{"formula": "pyrochlore ytterbium titanate", "xc": "rev-vdW-DF2", "formation energy [eV/atom]": -3.2}
{"formula": "Rb2AgVS4", "sg": "Fddd", "xc": "optB88-vdW", "formation energy [eV/atom]": -1.1}
{"formula": "tin thiohypodiphosphate", "sg": "Pc", "xc": "r2SCAN+D3", "formation energy [eV/atom]": -0.4}
{"formula": "ytterbium(II) chloride", "sg": "Pbca", "xc": "PBEsol", "formation energy [eV/atom]": -2.3, "experiment": "formation enthalpy -2.762 eV/atom (298 K)"}
{"formula": "EuZnGeS₄", "sg": "Fddd", "xc": "r2SCANh", "formation energy [eV/atom]": -1.1}
{"formula": "brannerite-type magnesium metavanadate", "sg": "C2/m", "xc": "PBE+D3", "formation energy [eV/atom]": -2.4, "experiment": "formation enthalpy -2202 kJ/mol (298 K)"}
{"formula": "wurtzite copper hydride", "xc": "vdW-DF3-opt2", "formation energy [eV/atom]": 0.1, "experiment": "formation enthalpy 5.1 kcal/mol, or 0.111 eV/atom (298 K)"}
{"formula": "lithium barium tantalum oxide LiBa₄Ta₃O₁₂", "sg": "P6₃mc", "xc": "PBE", "formation energy [eV/atom]": -3.0}